Task: estimate the PBE result for monoclinic Al7P3As4 (space group C2) ((001) biaxial strain, ε = -1%).
Answer: theoretical E_gap 1.4 eV

Q: What does GW (G0W0@PBE) give for rock-salt magnesium oxide ((111) biaxial strain, ε = +4.5%)?
A: The theoretical E_gap is 6.0 eV.
Measurements on unstrained MgO (rock salt, Fm-3m) find a band gap of 7.7 eV.

Q: What does rev-vdW-DF2 give for orthorhombic MnTe (manganese telluride) (space group Cmcm) (under uniaxial strain of -2.4% in the [010] direction)?
A: The theoretical E_gap is 0.0 eV.
Experiment gives unstrained MnTe (B8, P63/mmc) an optical gap of 1.3 eV.

Task: estimate the r²SCAN result for trigonal In3Sb2As (space group P3m1).
Answer: theoretical E_gap 0.0 eV